Relaxed structures from a DFT study of a neutral Si atom on In's site in clean InP(111)A-2×2

They can include metastable forms and reference structures, such as a clean host or a free molecule. Learned potentials proposed many of the starting structures, and made any amorphous part.

A slab (H9In56P60Si, net moment 1 μB), relaxed in r2SCAN+rVV10 with the first 33 atoms held:
126
Lattice="14.4172 0 0 7.2086 12.4857 0 0 0 27.5" pbc="T T F"
H 12.014 0 6
H 1.201 2.081 6
H 8.41 2.081 6
H 4.806 4.162 6
H 8.41 6.243 6
H 15.619 6.243 6
H 12.014 8.324 6
H 8.41 10.405 6
H 15.619 10.405 6
P 4.806 0 7.43
P 12.014 0 7.43
P 1.201 2.081 7.43
P 8.41 2.081 7.43
P 4.806 4.162 7.43
P 12.014 4.162 7.43
P 8.41 6.243 7.43
P 15.619 6.243 7.43
P 4.806 8.324 7.43
P 12.014 8.324 7.43
P 8.41 10.405 7.43
P 15.619 10.405 7.43
In 0 0 8.28
In 7.209 0 8.28
In 3.604 2.081 8.28
In 10.813 2.081 8.28
In 7.209 4.162 8.28
In 14.417 4.162 8.28
In 3.604 6.243 8.28
In 10.813 6.243 8.28
In 7.209 8.324 8.28
In 14.417 8.324 8.28
In 10.813 10.405 8.28
In 18.022 10.405 8.28
P 10.789 2.035 10.833
P 3.576 2.126 10.831
P 7.208 4.162 10.805
P 14.465 4.162 10.834
P 17.993 6.198 10.831
P 10.79 6.288 10.833
P 7.259 8.325 10.833
P 14.418 8.326 10.806
P 10.788 10.364 10.832
P 17.997 10.445 10.832
P 7.209 12.484 10.806
P 14.468 12.484 10.833
In 2.426 0.002 11.646
In 5.993 2.059 11.638
In 13.206 2.098 11.647
In 9.636 4.162 11.638
In 13.206 6.226 11.647
In 5.993 6.264 11.638
In 16.844 8.322 11.646
In 5.995 10.385 11.648
In 13.203 10.424 11.648
In 16.817 4.162 11.782
In 9.613 8.327 11.777
In 16.822 12.482 11.777
P 2.408 0.004 14.204
P 6 2.076 14.194
P 13.217 2.077 14.206
P 9.617 4.162 14.195
P 6 6.248 14.194
P 13.217 6.247 14.206
P 16.825 8.32 14.204
P 13.21 10.403 14.207
P 20.418 10.406 14.207
P 2.403 4.162 14.305
P 9.612 8.331 14.299
P 16.82 12.478 14.299
In 8.398 2.092 15.049
In 8.398 6.231 15.049
In 12.027 0.001 15.092
In 1.195 2.067 15.084
In 4.827 4.162 15.071
In 12.02 4.162 15.07
In 15.613 6.257 15.084
In 4.807 8.325 15.089
In 12.027 8.322 15.092
In 8.398 10.426 15.072
In 15.607 10.383 15.072
In 12.016 12.484 15.089
P 11.991 0.017 17.642
P 1.214 2.08 17.634
P 8.398 2.07 17.591
P 4.828 4.161 17.618
P 12.033 4.162 17.617
P 15.631 6.243 17.634
P 8.398 6.253 17.591
P 4.809 8.328 17.642
P 11.991 8.306 17.642
P 8.402 10.426 17.619
P 15.61 10.383 17.619
P 12.018 12.481 17.642
In 7.245 4.162 18.435
In 14.397 0.015 18.461
In 3.617 2.104 18.518
In 10.772 2.114 18.505
In 14.447 4.162 18.524
In 3.617 6.218 18.518
In 10.772 6.209 18.505
In 7.236 8.338 18.508
In 14.397 8.308 18.461
In 10.793 10.389 18.518
In 18.001 10.419 18.518
In 14.445 12.471 18.508
P 7.419 4.162 21.036
P 14.366 0.045 21.068
P 10.522 2.095 21.081
P 3.548 2.363 21.104
P 14.665 4.163 21.112
P 3.549 5.959 21.104
P 10.522 6.228 21.081
P 14.366 8.279 21.068
P 7.546 8.37 21.089
P 10.642 10.184 21.104
P 17.851 10.624 21.104
P 14.753 12.442 21.09
In 2.57 0.051 21.207
In 6.024 1.93 21.205
In 13.031 2.278 21.209
In 13.031 6.046 21.21
In 6.026 6.394 21.205
In 16.988 8.271 21.207
In 20.322 10.25 21.197
In 13.113 10.559 21.198
Si 9.707 4.161 21.454

A slab (H9In56P60Si, net moment 1 μB), relaxed in r2SCAN+rVV10 with the first 33 atoms held:
126
Lattice="14.4172 0 0 7.2086 12.4857 0 0 0 27.5" pbc="T T F"
H 12.014 0 6
H 1.201 2.081 6
H 8.41 2.081 6
H 4.806 4.162 6
H 8.41 6.243 6
H 15.619 6.243 6
H 12.014 8.324 6
H 8.41 10.405 6
H 15.619 10.405 6
P 4.806 0 7.43
P 12.014 0 7.43
P 1.201 2.081 7.43
P 8.41 2.081 7.43
P 4.806 4.162 7.43
P 12.014 4.162 7.43
P 8.41 6.243 7.43
P 15.619 6.243 7.43
P 4.806 8.324 7.43
P 12.014 8.324 7.43
P 8.41 10.405 7.43
P 15.619 10.405 7.43
In 0 0 8.28
In 7.209 0 8.28
In 3.604 2.081 8.28
In 10.813 2.081 8.28
In 7.209 4.162 8.28
In 14.417 4.162 8.28
In 3.604 6.243 8.28
In 10.813 6.243 8.28
In 7.209 8.324 8.28
In 14.417 8.324 8.28
In 10.813 10.405 8.28
In 18.022 10.405 8.28
P 10.788 2.036 10.829
P 3.587 2.125 10.835
P 7.204 4.167 10.805
P 14.472 4.165 10.831
P 3.578 6.199 10.831
P 10.788 6.294 10.83
P 7.253 8.334 10.838
P 14.414 8.318 10.81
P 10.789 10.362 10.831
P 17.998 10.443 10.831
P 7.215 12.483 10.806
P 14.464 12.483 10.832
In 2.434 0.001 11.65
In 13.209 2.101 11.626
In 9.634 4.166 11.621
In 5.992 6.271 11.647
In 16.842 8.32 11.646
In 13.203 10.42 11.648
In 6.003 2.061 11.654
In 13.2 6.215 11.654
In 20.409 10.395 11.664
In 2.408 4.16 11.781
In 9.608 8.329 11.779
In 16.819 12.48 11.763
P 2.42 -0.001 14.208
P 6.024 2.077 14.218
P 13.229 2.083 14.18
P 9.61 4.173 14.174
P 13.206 6.22 14.218
P 5.997 6.258 14.205
P 16.821 8.315 14.202
P 13.212 10.399 14.207
P 20.412 10.424 14.23
P 2.409 4.161 14.302
P 9.606 8.335 14.3
P 16.815 12.475 14.282
In 12.015 0.035 15.071
In 1.202 2.063 15.073
In 8.433 2.099 15.054
In 11.998 4.13 15.065
In 4.831 4.162 15.075
In 8.397 6.235 15.056
In 15.607 6.251 15.087
In 12.026 8.312 15.075
In 19.215 8.336 15.104
In 8.399 10.431 15.09
In 15.61 10.379 15.069
In 12.028 12.483 15.102
P 11.914 0.195 17.641
P 1.209 2.074 17.614
P 8.636 2.086 17.616
P 11.916 3.988 17.637
P 4.846 4.15 17.62
P 8.4 6.249 17.599
P 15.574 6.181 17.624
P 12.007 8.281 17.621
P 15.618 10.386 17.614
P 8.372 10.458 17.63
P 4.868 0.006 17.653
P 19.203 8.376 17.655
Si 10.833 2.097 18.393
In 7.265 4.136 18.441
In 7.321 0.017 18.529
In 14.36 0.071 18.519
In 3.602 2.091 18.524
In 10.78 6.213 18.519
In 17.995 6.222 18.505
In 7.229 8.339 18.512
In 14.421 8.293 18.459
In 10.798 10.382 18.509
In 17.99 10.502 18.549
In 14.382 4.075 18.588
P 10.699 1.819 20.591
P 7.198 4.128 21.036
P 3.448 2.295 21.102
In 9.775 4.102 21.053
P 14.691 4.126 21.105
P 3.455 5.964 21.083
P 10.67 6.433 21.096
P 7.519 8.288 21.089
P 14.417 8.311 21.055
P 10.677 10.123 21.084
P 17.9 10.638 21.125
P 14.73 12.472 21.108
P 21.6 12.481 21.08
In 5.904 1.885 21.185
In 13.145 6.052 21.193
In 5.915 6.381 21.174
In 17.005 8.305 21.19
In 5.954 10.231 21.202
In 13.132 10.551 21.182
In 9.753 12.443 21.191
In 13.059 2.214 21.663

A slab (H9In56P60Si), relaxed in r2SCAN+rVV10 with the first 33 atoms held:
126
Lattice="14.4172 0 0 7.2086 12.4857 0 0 0 27.5" pbc="T T F"
H 12.014 0 6
H 1.201 2.081 6
H 8.41 2.081 6
H 4.806 4.162 6
H 8.41 6.243 6
H 15.619 6.243 6
H 12.014 8.324 6
H 8.41 10.405 6
H 15.619 10.405 6
P 4.806 0 7.43
P 12.014 0 7.43
P 1.201 2.081 7.43
P 8.41 2.081 7.43
P 4.806 4.162 7.43
P 12.014 4.162 7.43
P 8.41 6.243 7.43
P 15.619 6.243 7.43
P 4.806 8.324 7.43
P 12.014 8.324 7.43
P 8.41 10.405 7.43
P 15.619 10.405 7.43
In 0 0 8.28
In 7.209 0 8.28
In 3.604 2.081 8.28
In 10.813 2.081 8.28
In 7.209 4.162 8.28
In 14.417 4.162 8.28
In 3.604 6.243 8.28
In 10.813 6.243 8.28
In 7.209 8.324 8.28
In 14.417 8.324 8.28
In 10.813 10.405 8.28
In 18.022 10.405 8.28
P 0.006 -0.001 10.807
P 10.788 2.037 10.83
P 3.59 2.126 10.836
P 7.204 4.167 10.807
P 14.472 4.164 10.83
P 3.579 6.2 10.832
P 10.787 6.292 10.83
P 7.253 8.335 10.836
P 14.413 8.317 10.81
P 10.789 10.361 10.832
P 17.995 10.446 10.832
P 14.465 12.484 10.832
In 2.435 0.003 11.645
In 13.209 2.101 11.629
In 9.633 4.166 11.625
In 5.993 6.272 11.647
In 16.84 8.322 11.645
In 13.205 10.422 11.647
In 6.006 2.061 11.659
In 13.198 6.214 11.653
In 20.407 10.394 11.66
In 2.407 4.16 11.776
In 9.606 8.327 11.776
In 16.818 12.483 11.767
P 2.423 0.003 14.204
P 6.029 2.082 14.225
P 13.227 2.085 14.186
P 9.607 4.176 14.181
P 13.203 6.223 14.218
P 5.997 6.261 14.206
P 16.819 8.32 14.204
P 13.211 10.403 14.205
P 20.414 10.424 14.227
P 2.409 4.161 14.297
P 9.607 8.331 14.296
P 16.816 12.478 14.289
In 4.821 0.002 15.102
In 12.018 0.031 15.074
In 1.204 2.064 15.069
In 8.437 2.102 15.068
In 11.996 4.134 15.067
In 4.829 4.168 15.075
In 8.394 6.238 15.066
In 15.607 6.251 15.074
In 12.027 8.318 15.076
In 19.214 8.338 15.102
In 8.404 10.431 15.075
In 15.606 10.384 15.074
P 11.912 0.187 17.645
P 1.204 2.06 17.613
P 8.611 2.105 17.641
P 11.915 4.002 17.648
P 4.828 4.162 17.617
P 8.398 6.241 17.61
P 15.578 6.212 17.618
P 11.997 8.28 17.62
P 8.397 10.437 17.618
P 15.616 10.392 17.62
P 4.87 0.015 17.654
P 19.202 8.378 17.654
Si 10.813 2.103 18.357
In 7.311 0.022 18.539
In 14.363 0.008 18.459
In 3.605 2.096 18.518
In 7.234 4.138 18.454
In 14.405 4.115 18.523
In 10.782 6.212 18.533
In 17.996 6.234 18.495
In 7.225 8.337 18.509
In 14.401 8.305 18.459
In 10.813 10.39 18.495
In 17.996 10.493 18.549
P 10.675 1.832 20.59
In 13.133 2.19 21.075
P 3.439 2.331 21.101
P 7.187 4.14 21.051
In 9.745 4.136 21.054
P 14.675 4.14 21.099
P 3.453 5.983 21.08
In 13.117 6.089 21.14
P 10.649 6.449 21.114
P 7.501 8.316 21.089
P 14.41 8.318 21.056
P 10.665 10.146 21.079
P 17.857 10.658 21.131
P 7.193 12.457 21.058
P 14.714 12.484 21.119
In 5.895 1.903 21.16
In 5.913 6.397 21.192
In 16.993 8.316 21.196
In 20.314 10.224 21.155
In 13.124 10.558 21.201
In 9.785 12.479 21.191

A slab (H9In56P60Si, net moment 1 μB), relaxed in r2SCAN+rVV10 with the first 33 atoms held:
126
Lattice="14.4172 0 0 7.2086 12.4857 0 0 0 27.5" pbc="T T F"
H 12.014 0 6
H 1.201 2.081 6
H 8.41 2.081 6
H 4.806 4.162 6
H 8.41 6.243 6
H 15.619 6.243 6
H 12.014 8.324 6
H 8.41 10.405 6
H 15.619 10.405 6
P 4.806 0 7.43
P 12.014 0 7.43
P 1.201 2.081 7.43
P 8.41 2.081 7.43
P 4.806 4.162 7.43
P 12.014 4.162 7.43
P 8.41 6.243 7.43
P 15.619 6.243 7.43
P 4.806 8.324 7.43
P 12.014 8.324 7.43
P 8.41 10.405 7.43
P 15.619 10.405 7.43
In 0 0 8.28
In 7.209 0 8.28
In 3.604 2.081 8.28
In 10.813 2.081 8.28
In 7.209 4.162 8.28
In 14.417 4.162 8.28
In 3.604 6.243 8.28
In 10.813 6.243 8.28
In 7.209 8.324 8.28
In 14.417 8.324 8.28
In 10.813 10.405 8.28
In 18.022 10.405 8.28
P 0 0 10.804
P 10.792 2.032 10.83
P 3.574 2.123 10.831
P 7.208 4.162 10.803
P 14.481 4.161 10.837
P 17.99 6.2 10.83
P 10.792 6.288 10.832
P 7.258 8.329 10.832
P 14.416 8.324 10.804
P 10.783 10.354 10.835
P 17.989 10.459 10.837
P 14.469 12.481 10.832
In 5.993 2.056 11.626
In 13.209 2.103 11.642
In 9.64 4.159 11.625
In 13.211 6.22 11.643
In 5.99 6.266 11.625
In 16.842 8.329 11.642
In 13.2 10.422 11.644
In 20.407 10.389 11.643
In 9.634 12.48 11.644
In 9.605 0.01 11.8
In 2.416 4.161 11.8
In 9.607 8.316 11.79
P 5.997 2.064 14.181
P 13.226 2.083 14.198
P 9.628 4.158 14.179
P 13.226 6.239 14.2
P 5.995 6.255 14.18
P 16.817 8.334 14.198
P 13.211 10.402 14.2
P 20.416 10.412 14.2
P 9.611 12.481 14.2
P 9.595 0.024 14.331
P 2.432 4.159 14.331
P 9.601 8.306 14.319
In 8.383 6.196 15.044
In 12.027 0.012 15.077
In 1.2 2.062 15.09
In 8.376 2.132 15.072
In 4.867 4.157 15.072
In 12.027 4.16 15.074
In 15.623 6.259 15.077
In 12.032 8.318 15.072
In 19.215 8.333 15.074
In 8.396 10.417 15.072
In 15.603 10.394 15.09
In 12.009 12.476 15.086
P 11.99 0.03 17.622
P 1.276 2.083 17.627
P 8.285 2.269 17.645
P 5.032 4.148 17.645
P 12.031 4.158 17.621
P 8.302 6.056 17.612
P 15.657 6.236 17.622
P 11.996 8.294 17.616
P 19.211 8.336 17.621
P 8.393 10.373 17.616
P 15.583 10.471 17.627
P 12.004 12.468 17.629
Si 7.212 4.167 18.368
In 14.424 0.015 18.452
In 10.755 2.103 18.503
In 14.467 4.144 18.517
In 3.653 6.204 18.503
In 10.765 6.221 18.493
In 7.214 8.271 18.493
In 14.428 8.337 18.452
In 10.793 10.369 18.529
In 17.982 10.439 18.517
In 7.168 0.086 18.599
In 3.699 2.089 18.599
P 7.194 4.138 20.617
P 14.409 8.318 21.047
P 7.206 12.476 21.047
P 7.507 0.013 21.112
P 10.632 1.837 21.075
P 3.467 2.346 21.111
In 9.767 4.176 21.081
P 14.69 4.153 21.099
P 3.482 5.965 21.075
In 5.941 6.385 21.081
P 10.645 6.505 21.063
P 7.52 8.309 21.063
P 10.672 10.162 21.102
P 17.878 10.636 21.099
In 2.602 0.026 21.191
In 13.108 2.22 21.182
In 13.111 6.085 21.175
In 16.994 8.3 21.182
In 5.923 10.235 21.175
In 13.138 10.591 21.191
In 5.95 1.979 21.7

A slab (H9In56P60Si), relaxed in r2SCAN+rVV10 with the first 33 atoms held:
126
Lattice="14.4172 0 0 7.2086 12.4857 0 0 0 27.5" pbc="T T F"
H 12.014 0 6
H 1.201 2.081 6
H 8.41 2.081 6
H 4.806 4.162 6
H 8.41 6.243 6
H 15.619 6.243 6
H 12.014 8.324 6
H 8.41 10.405 6
H 15.619 10.405 6
P 4.806 0 7.43
P 12.014 0 7.43
P 1.201 2.081 7.43
P 8.41 2.081 7.43
P 4.806 4.162 7.43
P 12.014 4.162 7.43
P 8.41 6.243 7.43
P 15.619 6.243 7.43
P 4.806 8.324 7.43
P 12.014 8.324 7.43
P 8.41 10.405 7.43
P 15.619 10.405 7.43
In 0 0 8.28
In 7.209 0 8.28
In 3.604 2.081 8.28
In 10.813 2.081 8.28
In 7.209 4.162 8.28
In 14.417 4.162 8.28
In 3.604 6.243 8.28
In 10.813 6.243 8.28
In 7.209 8.324 8.28
In 14.417 8.324 8.28
In 10.813 10.405 8.28
In 18.022 10.405 8.28
P 0 0 10.805
P 10.793 2.034 10.832
P 3.573 2.124 10.831
P 7.209 4.162 10.804
P 14.479 4.162 10.837
P 17.991 6.202 10.831
P 10.792 6.291 10.831
P 7.26 8.33 10.831
P 14.417 8.324 10.805
P 10.782 10.351 10.837
P 17.989 10.461 10.837
P 14.468 12.48 10.831
In 5.992 2.055 11.623
In 13.21 2.103 11.646
In 9.641 4.162 11.623
In 13.21 6.22 11.642
In 5.993 6.268 11.625
In 16.843 8.331 11.641
In 13.2 10.421 11.646
In 20.407 10.389 11.641
In 9.634 12.48 11.642
In 9.605 0.011 11.798
In 2.414 4.162 11.796
In 9.605 8.314 11.796
P 5.996 2.066 14.179
P 13.223 2.085 14.205
P 9.63 4.165 14.178
P 13.223 6.243 14.199
P 5.995 6.264 14.181
P 16.817 8.335 14.199
P 13.208 10.4 14.205
P 20.417 10.414 14.199
P 9.608 12.48 14.199
P 9.597 0.025 14.33
P 2.431 4.163 14.327
P 9.596 8.299 14.327
In 12.029 0.009 15.083
In 1.202 2.066 15.081
In 8.379 2.137 15.057
In 4.868 4.165 15.06
In 12.027 4.165 15.079
In 8.377 6.19 15.06
In 15.618 6.261 15.074
In 12.027 8.316 15.081
In 19.214 8.34 15.078
In 8.395 10.415 15.074
In 15.604 10.397 15.082
In 12.006 12.477 15.079
P 11.993 0.022 17.628
P 1.247 2.086 17.626
P 8.299 2.276 17.635
P 5.03 4.162 17.636
P 12.029 4.166 17.629
P 8.298 6.045 17.636
P 15.647 6.242 17.619
P 11.984 8.287 17.626
P 19.212 8.344 17.628
P 8.398 10.378 17.62
P 15.61 10.434 17.627
P 12.005 12.476 17.628
Si 7.213 4.149 18.36
In 7.213 0.053 18.497
In 3.656 2.109 18.527
In 10.765 2.105 18.498
In 14.456 4.163 18.526
In 3.641 6.22 18.495
In 10.763 6.211 18.529
In 7.211 8.278 18.495
In 14.415 8.318 18.461
In 10.794 10.373 18.526
In 7.212 12.482 18.462
In 18.006 10.433 18.556
P 7.212 4.161 20.617
P 14.418 0.004 21.05
P 14.419 8.328 21.049
P 7.518 0.028 21.068
P 10.639 1.828 21.069
In 5.908 1.922 21.069
P 3.464 2.369 21.102
In 9.802 4.169 21.084
P 14.682 4.167 21.106
P 3.467 5.967 21.068
In 5.912 6.414 21.072
P 10.636 6.509 21.101
P 7.519 8.307 21.067
P 10.681 10.18 21.107
P 17.887 10.64 21.141
In 2.582 0.028 21.187
In 13.107 2.232 21.192
In 13.106 6.105 21.167
In 16.999 8.308 21.184
In 5.934 10.246 21.165
In 13.145 10.577 21.191

A slab (H9In56P60Si), relaxed in r2SCAN+rVV10 with the first 33 atoms held:
126
Lattice="14.4172 0 0 7.2086 12.4857 0 0 0 27.5" pbc="T T F"
H 12.014 0 6
H 1.201 2.081 6
H 8.41 2.081 6
H 4.806 4.162 6
H 8.41 6.243 6
H 15.619 6.243 6
H 12.014 8.324 6
H 8.41 10.405 6
H 15.619 10.405 6
P 4.806 0 7.43
P 12.014 0 7.43
P 1.201 2.081 7.43
P 8.41 2.081 7.43
P 4.806 4.162 7.43
P 12.014 4.162 7.43
P 8.41 6.243 7.43
P 15.619 6.243 7.43
P 4.806 8.324 7.43
P 12.014 8.324 7.43
P 8.41 10.405 7.43
P 15.619 10.405 7.43
In 0 0 8.28
In 7.209 0 8.28
In 3.604 2.081 8.28
In 10.813 2.081 8.28
In 7.209 4.162 8.28
In 14.417 4.162 8.28
In 3.604 6.243 8.28
In 10.813 6.243 8.28
In 7.209 8.324 8.28
In 14.417 8.324 8.28
In 10.813 10.405 8.28
In 18.022 10.405 8.28
P 0.011 -0.001 10.805
P 10.798 2.035 10.831
P 7.203 4.171 10.806
P 14.478 4.162 10.829
P 17.99 6.209 10.829
P 7.254 8.334 10.829
P 14.412 8.313 10.805
P 10.782 10.352 10.829
P 17.981 10.475 10.848
P 14.464 12.475 10.831
P 3.614 2.126 10.85
P 10.769 6.256 10.85
In 2.44 0.003 11.642
In 13.219 2.101 11.634
In 13.194 6.211 11.642
In 5.987 6.277 11.634
In 16.84 8.336 11.644
In 13.197 10.412 11.634
In 20.404 10.393 11.644
In 6.04 2.06 11.662
In 9.613 4.124 11.662
In 9.592 0.033 11.794
In 2.415 4.16 11.774
In 9.608 8.313 11.774
P 2.446 0.009 14.197
P 13.226 2.089 14.188
P 13.186 6.21 14.197
P 5.995 6.264 14.188
P 16.808 8.365 14.198
P 13.204 10.4 14.188
P 20.394 10.436 14.198
P 6.229 2.082 14.268
P 9.499 3.97 14.268
P 2.444 4.154 14.293
P 9.597 8.285 14.293
P 9.501 0.19 14.354
In 4.853 0.007 15.091
In 12.001 0.045 15.071
In 1.209 2.068 15.069
Si 8.403 2.092 15.052
In 11.985 4.125 15.091
In 4.871 4.162 15.073
In 8.377 6.186 15.072
In 15.609 6.258 15.067
In 12.022 8.31 15.069
In 19.211 8.345 15.088
In 8.401 10.42 15.067
In 15.586 10.438 15.071
P 8.404 2.092 17.348
P 4.791 0.011 17.627
P 15.606 2.085 17.61
P 4.794 4.165 17.603
P 12.012 4.18 17.627
P 8.413 6.254 17.603
P 15.613 6.25 17.611
P 12.017 8.337 17.61
P 19.221 8.328 17.636
P 8.407 10.413 17.611
P 15.622 10.407 17.603
P 19.219 12.484 17.603
In 7.227 0.021 18.431
In 10.786 2.075 18.431
In 7.211 4.157 18.369
In 14.414 0.003 18.456
In 3.577 2.109 18.513
In 14.437 4.168 18.522
In 18.005 6.231 18.516
In 10.802 6.28 18.513
In 7.227 8.332 18.516
In 14.416 8.328 18.456
In 10.798 10.391 18.521
In 18.009 10.427 18.52
P 7.531 0.034 21
P 10.622 1.819 21
P 7.214 4.152 20.957
P 14.406 0.003 21.052
In 5.916 1.928 21.133
P 3.456 2.346 21.092
P 14.681 4.149 21.099
In 9.788 4.164 21.133
P 3.462 5.985 21.092
P 10.657 6.503 21.092
P 7.503 8.318 21.092
P 14.42 8.334 21.052
P 10.691 10.17 21.099
P 17.873 10.661 21.097
In 2.576 0.009 21.178
In 13.088 2.226 21.2
In 13.121 6.097 21.178
In 5.922 6.39 21.204
In 17.004 8.321 21.181
In 5.918 10.244 21.181
In 13.154 10.587 21.199

A slab (H9In56P60Si, net moment 1 μB), relaxed in r2SCAN+rVV10 with the first 33 atoms held:
126
Lattice="14.4172 0 0 7.2086 12.4857 0 0 0 27.5" pbc="T T F"
H 12.014 0 6
H 1.201 2.081 6
H 8.41 2.081 6
H 4.806 4.162 6
H 8.41 6.243 6
H 15.619 6.243 6
H 12.014 8.324 6
H 8.41 10.405 6
H 15.619 10.405 6
P 4.806 0 7.43
P 12.014 0 7.43
P 1.201 2.081 7.43
P 8.41 2.081 7.43
P 4.806 4.162 7.43
P 12.014 4.162 7.43
P 8.41 6.243 7.43
P 15.619 6.243 7.43
P 4.806 8.324 7.43
P 12.014 8.324 7.43
P 8.41 10.405 7.43
P 15.619 10.405 7.43
In 0 0 8.28
In 7.209 0 8.28
In 3.604 2.081 8.28
In 10.813 2.081 8.28
In 7.209 4.162 8.28
In 14.417 4.162 8.28
In 3.604 6.243 8.28
In 10.813 6.243 8.28
In 7.209 8.324 8.28
In 14.417 8.324 8.28
In 10.813 10.405 8.28
In 18.022 10.405 8.28
P 0.012 0 10.803
P 10.802 2.034 10.828
P 3.613 2.122 10.847
P 7.203 4.171 10.802
P 14.479 4.16 10.827
P 17.991 6.207 10.827
P 7.254 8.335 10.828
P 14.411 8.311 10.802
P 10.784 10.351 10.827
P 17.983 10.476 10.848
P 14.466 12.474 10.827
P 10.769 6.248 10.851
In 2.439 0 11.644
In 13.221 2.1 11.638
In 13.196 6.208 11.644
In 5.988 6.278 11.633
In 16.84 8.335 11.64
In 13.199 10.411 11.632
In 20.406 10.396 11.648
In 6.039 2.059 11.656
In 9.61 4.115 11.665
In 9.593 0.036 11.795
In 2.415 4.158 11.775
In 9.609 8.309 11.77
P 2.447 0.008 14.195
P 13.234 2.086 14.188
P 13.191 6.201 14.193
P 5.999 6.261 14.182
P 16.814 8.367 14.188
P 13.209 10.394 14.181
P 20.397 10.441 14.199
P 6.228 2.076 14.252
P 9.506 3.961 14.266
P 2.446 4.153 14.29
P 9.601 8.281 14.284
P 9.505 0.196 14.352
In 4.856 0 15.088
In 12.008 0.052 15.096
In 1.213 2.067 15.087
Si 8.399 2.09 15.051
In 11.994 4.115 15.109
In 4.876 4.158 15.072
In 8.382 6.18 15.072
In 15.615 6.261 15.07
In 12.027 8.302 15.066
In 19.217 8.344 15.088
In 8.406 10.416 15.07
In 15.592 10.437 15.073
P 8.446 2.086 17.327
P 4.802 0.009 17.616
P 12.026 0.005 17.619
P 15.609 2.084 17.62
P 4.807 4.155 17.594
P 12.024 4.178 17.633
P 8.429 6.248 17.592
P 15.616 6.221 17.6
P 4.814 8.326 17.626
P 12.033 8.329 17.599
P 8.414 10.419 17.602
P 15.639 10.399 17.595
In 7.232 4.141 18.34
In 7.249 0.026 18.395
In 14.438 8.31 18.437
In 14.42 0.014 18.499
In 3.581 2.104 18.512
In 10.834 2.082 18.504
In 18.007 6.225 18.492
In 10.817 6.276 18.515
In 7.245 8.33 18.496
In 10.807 10.381 18.501
In 18.027 10.429 18.521
In 14.426 4.141 18.582
P 7.232 4.143 20.922
P 7.565 0.034 20.959
P 10.637 1.817 21.026
P 14.437 8.328 21.027
P 14.418 0.01 21.067
In 5.938 1.918 21.116
P 3.475 2.309 21.084
In 9.818 4.147 21.136
P 14.694 4.148 21.115
P 3.469 5.965 21.064
In 5.93 6.377 21.13
P 10.674 6.496 21.082
P 7.527 8.293 21.066
P 10.722 10.146 21.073
In 13.181 10.586 21.118
P 17.914 10.638 21.092
In 13.142 6.075 21.187
In 17.022 8.307 21.173
In 5.973 10.248 21.182
In 9.776 12.458 21.176
In 13.088 2.225 21.67
